First-principles data

compound & case & method & remark & result \\
\hline
In-Ga-Zn oxide (amorphous, 10:1:1 metal atomic ratio) & In atom (bonded to 6 O at 2.06 to 2.46 Å), defect-free, quenched sample 7 & LAK on r²SCAN geometries & such values missed their lab check, which had only other elements; a learned potential made the glass & ¹¹⁵In quadrupole coupling C_Q (eQV_zz/h) -293 MHz \\
In-Ga-Zn oxide (amorphous, 4:2:3 metal atomic ratio) & In atom (with a share of the trapped electrons; neighbours O at 2.05, 2.16, 2.20, 2.31 and 2.42 Å; nearest metal Zn at 2.98 Å; 2.14 Å from the defect) at an O vacancy with one H 3.4 Å away (charge -1; as H on metal; the missing O was bonded to 1 In, 1 Ga and 2 Zn; the metals nearest to the vacant site are In at 1.4 Å, In at 2.1 Å, In at 2.1 Å, Zn at 3.0 Å and Ga at 3.4 Å) & LAK on r²SCAN geometries & such values missed their lab check, which had only other elements; a learned potential made the glass; metals trap two of the electrons, and in HSE06 such forms are almost never as stable as charge +1 & ¹¹⁵In quadrupole coupling C_Q (eQV_zz/h) -210 MHz; quadrupole asymmetry parameter η 0.34 \\
In-Ga-Zn oxide (amorphous, 3:1:2 metal atomic ratio) & In atom (bonded to 6 O; 3.81 Å from the defect) at interstitial H (charge +1; as a hydroxyl; nearest metals In at 2.5 Å, Ga at 2.5 Å, In at 2.6 Å, In at 2.7 Å and Zn at 2.8 Å) & LAK on r²SCAN geometries & such values missed their lab check, which had only other elements; a learned potential made the glass & ¹¹⁵In quadrupole coupling C_Q (eQV_zz/h) 274 MHz \\
amorphous In-Zn-O with In:Zn = 5:1 & In atom (bonded to 6 O; 2.58 Å from the defect) at interstitial H (charge -1; as a hydroxyl; nearest metals Zn at 2.4 Å, In at 2.6 Å, In at 2.9 Å, In at 3.0 Å and In at 3.0 Å) & HSE06 on r²SCAN geometries & such values missed their lab check, which had only other elements; a learned potential made the glass; the structure isn't a minimum in HSE06; it may ionize in a larger cell; metals trap two of the electrons, and in HSE06 such forms are almost never as stable as charge +1; includes a lasting rearrangement of the glass & ¹¹⁵In quadrupole coupling C_Q (eQV_zz/h) 199 MHz \\
amorphous In-Ga-Zn oxide (In:Ga:Zn = 3:2:1) & In atom (with a share of the trapped electrons; neighbours O at 2.18, 2.21, 2.23 and 2.32 Å; nearest metal In at 3.19 Å; 1.69 Å from the defect) at an O vacancy (charge 0; the missing O was bonded to 3 In; nearest metals In at 1.7 Å, In at 2.0 Å, In at 2.3 Å, Ga at 3.0 Å and Ga at 3.5 Å) & DFT-r2SCAN & such values missed their lab check, which had only other elements; a learned potential made the glass & ¹¹⁵In quadrupole coupling C_Q (eQV_zz/h) -107 MHz; quadrupole asymmetry parameter η 0.38 \\
In$_2$O$_3$ (amorphous) & In atom (neighbours O at 2.08, 2.10, 2.16 and 2.20 Å; H at 1.88 Å; nearest metal In at 3.23 Å; 1.88 Å from the defect) at an O vacancy holding one H (charge +1; as H on metal; the missing O was bonded to 3 In; nearest metals In at 2.1 Å, In at 2.2 Å, In at 2.3 Å, In at 3.1 Å and In at 3.2 Å) & LAK on r²SCAN geometries & such values missed their lab check, which had only other elements; a learned potential made the glass & ¹¹⁵In quadrupole coupling C_Q (eQV_zz/h) 262 MHz; quadrupole asymmetry parameter η 0.32 \\
amorphous In-Zn-O with In:Zn = 1:3 & In atom (bonded to 5 O at 2.09 to 2.24 Å), defect-free, quenched sample 7 & LAK on r²SCAN geometries & such values missed their lab check, which had only other elements; a learned potential made the glass & ¹¹⁵In quadrupole coupling C_Q (eQV_zz/h) 347 MHz \\
In-Ga-Zn oxide (amorphous, 2:3:1 metal atomic ratio) & In atom (bonded to 6 O; 2.78 Å from the defect) at interstitial H (charge +1; as a hydroxyl; nearest metals Ga at 2.5 Å, In at 2.6 Å, In at 2.6 Å, In at 2.8 Å and Zn at 3.2 Å) & DFT-r2SCAN & such values missed their lab check, which had only other elements; a learned potential made the glass; includes a lasting rearrangement of the glass; the sign means little, as η is near 1 & ¹¹⁵In quadrupole coupling C_Q (eQV_zz/h) -210 MHz; quadrupole asymmetry parameter η 0.94 \\
amorphous In-Ga-O with In:Ga = 2:1 & In atom (bonded to 5 O; 3.21 Å from the defect) at interstitial H (charge -1; as H on metal; nearest metals In at 1.9 Å, In at 1.9 Å, Ga at 2.3 Å, In at 3.2 Å and Ga at 3.3 Å) & DFT-r2SCAN & such values missed their lab check, which had only other elements; a learned potential made the glass; usually not the lowest form at this charge & ¹¹⁵In quadrupole coupling C_Q (eQV_zz/h) 198 MHz; quadrupole asymmetry parameter η 0.24 \\
In-Ga-Zn oxide (amorphous, 3:1:1 metal atomic ratio) & In atom (bonded to 6 O and 1 H; to 6 O without the defect; 2.11 Å from the defect) at an O vacancy with one H 2.8 Å away (charge -1; as H on metal; the missing O was bonded to 3 In; the metals nearest to the vacant site are In at 1.6 Å, In at 1.8 Å, In at 2.3 Å, In at 3.2 Å and Ga at 3.6 Å) & LAK on r²SCAN geometries & such values missed their lab check, which had only other elements; a learned potential made the glass; it may ionize in a larger cell; metals trap two of the electrons, and in HSE06 such forms are almost never as stable as charge +1 & ¹¹⁵In quadrupole coupling C_Q (eQV_zz/h) 199 MHz \\
amorphous In-Zn-O with In:Zn = 2:1 & In atom (bonded to 6 O; 2.95 Å from the defect) at interstitial H (charge -1; as a hydroxyl; nearest metals In at 2.2 Å, In at 2.5 Å, Zn at 2.5 Å, In at 2.9 Å and Zn at 3.2 Å) & DFT-r2SCAN & such values missed their lab check, which had only other elements; a learned potential made the glass; it may ionize in a larger cell; metals trap two of the electrons, and in HSE06 such forms are almost never as stable as charge +1 & ¹¹⁵In quadrupole coupling C_Q (eQV_zz/h) -220 MHz; quadrupole asymmetry parameter η 0.15 \\
amorphous InGaZnO$_4$ with a low mass density of 5.24 g cm⁻³ & In atom (bonded to 5 O; 2.75 Å from the defect) at an O vacancy with one H 2.6 Å away (charge -1; as H on metal; the missing O was bonded to 2 In and 2 Zn; the metals nearest to the vacant site are In at 1.6 Å, In at 2.0 Å, Zn at 2.2 Å, Zn at 2.3 Å and Ga at 3.4 Å) & DFT-r2SCAN & such values missed their lab check, which had only other elements; a learned potential made the glass; metals trap two of the electrons, and in HSE06 such forms are almost never as stable as charge +1 & ¹¹⁵In quadrupole coupling C_Q (eQV_zz/h) 247 MHz; quadrupole asymmetry parameter η 0.22 \\
amorphous In-Ga-O with In:Ga = 1:1 & In atom (bonded to 6 O at 2.10 to 2.34 Å), defect-free, quenched sample 7 & LAK on r²SCAN geometries & such values missed their lab check, which had only other elements; a learned potential made the glass; the sign means little, as η is near 1 & ¹¹⁵In quadrupole coupling C_Q (eQV_zz/h) -150 MHz \\
amorphous In-Zn-O with In:Zn = 1:2 & In atom (bonded to 5 O; to 6 O without the defect; 2.50 Å from the defect) at an O vacancy (charge 0; the missing O was bonded to 2 In and 2 Zn; nearest metals In at 1.5 Å, Zn at 1.9 Å, Zn at 2.4 Å, In at 2.5 Å and Zn at 2.9 Å) & HSE06 on r²SCAN geometries & such values missed their lab check, which had only other elements; a learned potential made the glass; includes a lasting rearrangement of the glass & ¹¹⁵In quadrupole coupling C_Q (eQV_zz/h) 249 MHz \\
amorphous In-Ga oxide (In:Ga = 1:2) & In atom (bonded to 5 O at 2.10 to 2.21 Å), defect-free, quenched sample 8 & LAK on r²SCAN geometries & such values missed their lab check, which had only other elements; a learned potential made the glass & ¹¹⁵In quadrupole coupling C_Q (eQV_zz/h) -188 MHz \\
In-Ga-Zn oxide (amorphous, 5:1:3 metal atomic ratio) & In atom (bonded to 4 O at 2.00 to 2.13 Å), defect-free, quenched sample 5 & LAK on r²SCAN geometries & such values missed their lab check, which had only other elements; a learned potential made the glass & ¹¹⁵In quadrupole coupling C_Q (eQV_zz/h) 195 MHz \\
amorphous In-Ga-Zn oxide (In:Ga:Zn = 5:1:6) & In atom (bonded to 6 O; 3.80 Å from the defect) at an O vacancy with one H 3.2 Å away (charge -1; as H on metal; the missing O was bonded to 1 In, 1 Ga and 1 Zn; the metals nearest to the vacant site are In at 1.7 Å, In at 2.0 Å, In at 2.3 Å, Zn at 2.3 Å and Zn at 3.7 Å) & HSE06 on r²SCAN geometries & such values missed their lab check, which had only other elements; a learned potential made the glass; the structure isn't a minimum in HSE06; metals trap two of the electrons, and in HSE06 such forms are almost never as stable as charge +1; the sign means little, as η is near 1 & ¹¹⁵In quadrupole coupling C_Q (eQV_zz/h) -119 MHz \\
amorphous In-Ga-O with In:Ga = 3:1 & In atom (bonded to 6 O; 2.80 Å from the defect) at interstitial H (charge -1; as a hydroxyl; nearest metals Ga at 2.3 Å, Ga at 2.4 Å, In at 2.8 Å, In at 3.0 Å and In at 3.1 Å) & LAK on r²SCAN geometries & such values missed their lab check, which had only other elements; a learned potential made the glass; it may ionize in a larger cell; metals trap two of the electrons, and in HSE06 such forms are almost never as stable as charge +1 & ¹¹⁵In quadrupole coupling C_Q (eQV_zz/h) -163 MHz \\
In-Ga-Zn oxide (amorphous, 1:2:1 metal atomic ratio) & In atom (bonded to 6 O; 2.25 Å from the defect) at an O vacancy with one H 3.9 Å away (charge -1; as H on metal; the missing O was bonded to 1 In, 2 Ga and 1 Zn; the metals nearest to the vacant site are Ga at 1.8 Å, In at 2.0 Å, In at 2.2 Å, Zn at 2.5 Å and In at 3.2 Å) & DFT-r2SCAN & such values missed their lab check, which had only other elements; a learned potential made the glass; the structure isn't a minimum in HSE06; metals trap two of the electrons, and in HSE06 such forms are almost never as stable as charge +1 & ¹¹⁵In quadrupole coupling C_Q (eQV_zz/h) -132 MHz; quadrupole asymmetry parameter η 0.53 \\
amorphous In-Ga-Zn oxide (In:Ga:Zn = 4:1:1) & In atom (bonded to 5 O; 3.21 Å from the defect) at interstitial H (charge -1; as H on metal; nearest metals Zn at 1.6 Å, In at 2.4 Å, Ga at 2.9 Å, In at 3.0 Å and In at 3.0 Å) & DFT-r2SCAN & such values missed their lab check, which had only other elements; a learned potential made the glass; usually not the lowest form at this charge & ¹¹⁵In quadrupole coupling C_Q (eQV_zz/h) -221 MHz; quadrupole asymmetry parameter η 0.50 \\
In-Ga-Zn oxide (amorphous, 2:1:3 metal atomic ratio) & In atom (bonded to 5 O; to 6 O without the defect; 2.43 Å from the defect) at an O vacancy (charge 0; the missing O was bonded to 2 In, 1 Ga and 1 Zn; nearest metals In at 2.3 Å, In at 2.4 Å, Zn at 2.5 Å, Ga at 3.0 Å and Zn at 3.2 Å) & HSE06 on r²SCAN geometries & such values missed their lab check, which had only other elements; a learned potential made the glass & ¹¹⁵In quadrupole coupling C_Q (eQV_zz/h) 314 MHz \\
amorphous In-Ga-O with In:Ga = 1:5 & In atom (with a share of the trapped electrons; neighbours O at 2.17, 2.22, 2.24, 2.31 and 2.31 Å; nearest metal Ga at 2.66 Å; 3.66 Å from the defect) at interstitial H (charge -1; as a hydroxyl; nearest metals Ga at 2.4 Å, Ga at 2.6 Å, Ga at 2.7 Å, Ga at 2.7 Å and Ga at 2.8 Å) & HSE06 on r²SCAN geometries & such values missed their lab check, which had only other elements; a learned potential made the glass; metals trap two of the electrons, and in HSE06 such forms are almost never as stable as charge +1 & ¹¹⁵In quadrupole coupling C_Q (eQV_zz/h) -257 MHz; quadrupole asymmetry parameter η 0.52 \\
amorphous In-Ga-Zn oxide (In:Ga:Zn = 1:4:1) & In atom (bonded to 6 O at 2.12 to 2.34 Å), defect-free, quenched sample 6 & LAK on r²SCAN geometries & such values missed their lab check, which had only other elements; a learned potential made the glass; the sign means little, as η is near 1 & ¹¹⁵In quadrupole coupling C_Q (eQV_zz/h) -107 MHz \\
amorphous In-Ga-Zn oxide (In:Ga:Zn = 1:3:6) & In atom (bonded to 5 O; 3.26 Å from the defect) at an O vacancy (charge +2; the missing O was bonded to 2 Ga and 1 Zn; nearest metals Ga at 1.8 Å, Zn at 1.9 Å, Ga at 2.7 Å, In at 3.1 Å and Zn at 3.1 Å) & LAK on r²SCAN geometries & such values missed their lab check, which had only other elements; a learned potential made the glass & ¹¹⁵In quadrupole coupling C_Q (eQV_zz/h) -168 MHz \\